{"compound": "Mo transport along the (11-22)/[1-100] symmetric tilt grain boundary in hexagonal close-packed Ru", "method": "r2SCAN meta-GGA", "remark": "this method missed its lab check", "energy of the substitutional Mo above the most stable state of Mo there [eV]": 0.00, "energy of the pair of substitutional Mo and a vacancy on Ru sites above the most stable state of Mo there [eV]": 2.22}